First-principles data

r2SCAN predicts that triclinic TeO2 in P-1 has an elastic constant (C44) of 27.4 GPa, an elastic constant (C55) of 25.9 GPa, an elastic constant (C66) of 21.9 GPa, an elastic constant (C14) of 4.0 GPa, an elastic constant (C15) of 8.1 GPa and an elastic constant (C16) of -4.0 GPa. r2SCAN gives orthorhombic AuGeSi in Amm2 an elastic constant (C11) of 97.9 GPa, an elastic constant (C12) of 18.9 GPa, an elastic constant (C13) of 119 GPa, an elastic constant (C22) of 123 GPa, an elastic constant (C23) of 46.4 GPa and an elastic constant (C33) of 215 GPa. r2SCAN predicts that rhombohedral NiPd6Sb2 in R-3m (remark: elastically unstable) has an elastic constant (C11) of 206 GPa, an elastic constant (C12) of 151 GPa, an elastic constant (C13) of 108 GPa, an elastic constant (C33) of 214 GPa, an elastic constant (C44) of 19.5 GPa and an elastic constant (C14) of 27.7 GPa. r2SCAN+U+rVV10 predicts that C6H10CoN2O8 in C2/c has an elastic constant (C11) of 48.4 GPa, an elastic constant (C12) of 25.6 GPa, an elastic constant (C13) of 27.9 GPa, an elastic constant (C22) of 59.4 GPa, an elastic constant (C23) of 15.4 GPa and an elastic constant (C33) of 73.0 GPa. r2SCAN+U gives CaYFe2O6 in Pmn21 an elastic constant (C44) of 65.2 GPa, an elastic constant (C55) of 90.4 GPa and an elastic constant (C66) of 106 GPa. r2SCAN gives monoclinic La3Au4Sn2 in C2/m an elastic constant (C46) of -3.6 GPa. r2SCAN+rVV10 predicts that triclinic Cs4Fe2S5 in P-1 has an elastic constant (C24) of -0.7 GPa, an elastic constant (C25) of -4.9 GPa, an elastic constant (C26) of 2.4 GPa, an elastic constant (C34) of 5.5 GPa, an elastic constant (C35) of -2.2 GPa and an elastic constant (C36) of 4.5 GPa. r2SCAN gives Sc2Rh3Zn2 in C2/m an elastic constant (C44) of 37.9 GPa, an elastic constant (C55) of 45.2 GPa, an elastic constant (C66) of 48.1 GPa, an elastic constant (C15) of 27.9 GPa, an elastic constant (C25) of 15.5 GPa and an elastic constant (C35) of 18.5 GPa. r2SCAN+U gives AgMoF6 in P-1 an elastic constant (C11) of 20.7 GPa, an elastic constant (C12) of 8.5 GPa, an elastic constant (C13) of 11.3 GPa, an elastic constant (C22) of 19.1 GPa, an elastic constant (C23) of 13.0 GPa and an elastic constant (C33) of 20.3 GPa. r2SCAN gives monoclinic Ba3Au2Ga4 in C2/m an elastic constant (C46) of -0.3 GPa. r2SCAN+U predicts that triclinic ZnCoO3 in P-1 has an elastic constant (C24) of 14.3 GPa, an elastic constant (C25) of -13.3 GPa, an elastic constant (C26) of 3.7 GPa, an elastic constant (C34) of 0.0 GPa, an elastic constant (C35) of -11.5 GPa and an elastic constant (C36) of -2.6 GPa. r2SCAN gives monoclinic Ag2SeS3 in Cc an elastic constant (C11) of 57.4 GPa, an elastic constant (C12) of 31.4 GPa, an elastic constant (C13) of 18.0 GPa, an elastic constant (C22) of 62.4 GPa, an elastic constant (C23) of 23.0 GPa and an elastic constant (C33) of 37.7 GPa.